Computed values

[r2SCAN, from the Fermi surface] TaCoAl [Imma, #74]: mean plasma frequency = 3.39 eV
[r2SCAN] CsTa2WSi6N12 [P-62m, #189]: magnetic moment = 0.00 μB/atom
[r2SCAN] Fe2GaB2 [I4_1/amd, #141]: largest atomic moment = 1.56 μB, magnetisation = 0.77 T, size of the spin polarisation at Fermi level = 85 %, lead of parallel spins over the best other order = 46.2 meV per magnetic atom
[r2SCAN] Fe5Pt4 [I4/mmm, #139]: volume = 13.8 Å³/atom
[r2SCAN] X1-erbium oxyorthosilicate: density = 7.57 g/cm³, energy above competing phases = 14 meV/atom [experiment: Er2SiO5 (C2/c): density 6.8 g/cm³]
[r2SCAN] TaO(AsO4) [P4_12_12, #92], neutral vacancy on the O sublattice (V_O): change of the net moment by a vacancy = 0.00 μB
[r2SCAN] Zr7WNi8As8 [Pm]: density = 8.70 g/cm³, cohesive energy = 5.33 eV/atom, states at Fermi level = 0.45 per eV per atom
[HSE06] Ni2MnO3 [Fm-3m]: volume = 9.7 Å³/atom
[r2SCAN] CeTbSe3 [Fddd, #70]: bulk modulus = 40 GPa
[HSE06] Co4B6O13 [I-43m, #217]: largest atomic moment = 2.53 μB, magnetisation = 0.00 T, lead of parallel spins over the best other order = -13 meV per magnetic atom
[r2SCAN+rVV10] CdSiAs2 [P-4m2]: volume = 23.7 Å³/atom
[HSE06] BaMg2Cl6 [P-31m, #162]: calculated least direct gap = 6.91 eV
[r2SCAN+rVV10] CsNbSe2 [P63/mmc]: calculated least direct gap = 0.99 eV
[r2SCAN] Hf3Nb2Si3 [P6_3/mcm, #193]: volume = 17.4 Å³/atom
[r2SCAN] PtGe2 [Pnnm]: formation energy = -0.33 eV/atom
[r2SCAN+rVV10] HgCl2 [P42/mnm]: density-of-states mass of the electrons = 0.38 mₑ, density-of-states mass of the holes = 3.07 mₑ, electrons' least distance to the next band, among the states near their edge = 1.54 eV, electron mass in the lightest direction = 0.27 mₑ, electron mass in the heaviest direction = 0.77 mₑ, distance from the electrons' edge to the other spin's = 0.00 eV